{"compound": "electron-attachment-induced cleavage of vapor-phase SiH2F into neutral SiHF and the atomic hydrogen anion", "method": "r²SCAN-D4//ωB97X-D3(BJ)", "remark": "not checked against measurements", "minimum energy thermochemically required for the reaction at 0 K [eV]": 2.05}
{"compound": "ionizing electron–Mo(NH2) collision yielding NH2⁺ + Mo + 2e in the gas phase", "method": "B2GP-PLYP-D3(BJ)//ωB97X-D3(BJ)", "remark": "not checked against measurements; a structure keeps a stray imaginary mode", "minimum energy thermochemically required for the reaction at 0 K [eV]": 13.85}
{"compound": "electron-attachment-induced cleavage of vapor-phase Si(CF3)Cl into neutral Si(CF3) and the atomic chlorine anion", "method": "r²SCAN-D4//ωB97X-D3(BJ)", "remark": "not checked against measurements", "minimum energy thermochemically required for the reaction at 0 K [eV]": 0.90}
{"compound": "the gas-phase dissociative ionization e⁻ + GaCl2(NMe2) → GaCl(NMe2) + Cl⁺ + 2 e⁻", "method": "PBE0-D3(BJ)//ωB97X-D3(BJ)", "remark": "not checked against measurements", "minimum energy thermochemically required for the reaction at 0 K [eV]": 17.27}